4-layer WSe₂ slab with the stacking sequence AbA BcB CbC BaB, stacking sequence read from the bottom up, capital letters denote anions by LDA (remark: not checked against measurements) => van der Waals gap between the facing atomic planes of layers 1 and 2 from the bottom 3.081 angstrom, van der Waals gap between the facing atomic planes of layers 2 and 3 from the bottom 3.071 angstrom, van der Waals gap between the facing atomic planes of layers 3 and 4 from the bottom 3.083 angstrom
4L-MoSe₂ (AbA CaC AbA BcB), stacking sequence read from the bottom up, capital letters denote anions by optB86b-vdW (remark: not checked against measurements) => van der Waals gap between the facing atomic planes of layers 1 and 2 from the bottom 3.169 angstrom, van der Waals gap between the facing atomic planes of layers 2 and 3 from the bottom 3.169 angstrom, van der Waals gap between the facing atomic planes of layers 3 and 4 from the bottom 3.167 angstrom
a stack of WS2, MoS2 and WS2 (bottom to top) in AbA BaB AbA stacking, sites lettered from the bottom, anions in capitals, strained to a common lattice by LDA (remark: not checked against measurements) => van der Waals gap between the facing atomic planes of layers 1 and 2 from the bottom 2.938 angstrom, van der Waals gap between the facing atomic planes of layers 2 and 3 from the bottom 2.938 angstrom
stack of MoSe2, WSe2 and WSe2 (bottom to top) in AbA BaB CbC stacking, anion positions in capital letters, lowest plane first, strained to remove the lattice mismatch by rev-vdW-DF2 (remark: not checked against measurements) => van der Waals gap between the facing atomic planes of layers 1 and 2 from the bottom 3.167 angstrom, van der Waals gap between the facing atomic planes of layers 2 and 3 from the bottom 3.184 angstrom
a 4-layer stack of MoS2 in AbA BcB AbA BaB stacking, sites lettered from the bottom, anions in capitals by optB86b-vdW (remark: not checked against measurements) => van der Waals gap between the facing atomic planes of layers 1 and 2 from the bottom 3.036 angstrom, van der Waals gap between the facing atomic planes of layers 2 and 3 from the bottom 3.035 angstrom, van der Waals gap between the facing atomic planes of layers 3 and 4 from the bottom 3.059 angstrom
4-layer WS₂ slab with the stacking sequence AbA BcB CbC BaB, stacking sequence read from the bottom up, capital letters denote anions by rev-vdW-DF2 (remark: not checked against measurements) => van der Waals gap between the facing atomic planes of layers 1 and 2 from the bottom 3.051 angstrom, van der Waals gap between the facing atomic planes of layers 2 and 3 from the bottom 3.055 angstrom, van der Waals gap between the facing atomic planes of layers 3 and 4 from the bottom 3.052 angstrom
5-layer stack of BN in Ab Bc Ca Bc Cb stacking, stacking sequence read from the bottom up, capital letters denote anions by optB86b-vdW (remark: not checked against measurements) => van der Waals gap between the facing atomic planes of layers 1 and 2 from the bottom 3.258 angstrom, van der Waals gap between the facing atomic planes of layers 2 and 3 from the bottom 3.249 angstrom, van der Waals gap between the facing atomic planes of layers 3 and 4 from the bottom 3.247 angstrom, van der Waals gap between the facing atomic planes of layers 4 and 5 from the bottom 3.271 angstrom
a 4-layer stack of InSe in AbbA BccB CaaC AccA stacking, sites lettered from the bottom, anions in capitals by LDA (remark: not checked against measurements) => van der Waals gap between the facing atomic planes of layers 1 and 2 from the bottom 2.866 angstrom, van der Waals gap between the facing atomic planes of layers 2 and 3 from the bottom 2.868 angstrom, van der Waals gap between the facing atomic planes of layers 3 and 4 from the bottom 2.950 angstrom